Simulation summary

We ran r2SCAN ΔSCF on the phosphorus–cadmium complex (P_{In}–Cd_{In}) in indium phosphide (charge +1, atom: Cd with 4 P at 2.52 to 2.67 Å, part of the defect) (remark: such values missed their lab check, which had only other elements; one k-point can split like atoms by about 0.3 eV) and found that its Cd 3d BE shift referenced to the cadmium-on-indium defect with charge -1 is 0.61 eV, its initial-state contribution to the Cd 3d core-level shift relative to substitutional Cd on the In site in charge state -1 is 0.59 eV and its final-state contribution to the Cd 3d core-level shift relative to Cd on the In site in charge state -1 is 0.02 eV.
We ran PBEsol ΔSCF on r2SCAN geometries on scandium substituting for cadmium (Sc_{Cd}) in cadmium telluride (charge +1, atom: Cd with 4 Te at 2.82 to 2.90 Å, 4.7 Å from the defect) (remark: such values missed their lab check, which had only other elements) and found that its Cd 3d binding energy shift with respect to the pristine bulk is 0.27 eV.
When the vacancy–cadmium complex (V_{P}–Cd_{Ga}) in gallium phosphide (charge -2, atom: Cd with 3 P at 2.59 to 2.74 Å and 3 Ga at 2.74 to 3.19 Å, part of the defect) is calculated with r2SCAN ΔSCF (remark: such values missed their lab check, which had only other elements; one k-point can split like atoms by about 0.3 eV), the Cd 3d BE shift referenced to the cadmium-on-gallium defect with charge -1 is -0.08 eV, the initial-state contribution to the Cd 3d core-level shift relative to substitutional Cd on the Ga site in charge state -1 is -0.07 eV and the final-state contribution to the Cd 3d core-level shift relative to Cd on the Ga site in charge state -1 is -0.01 eV.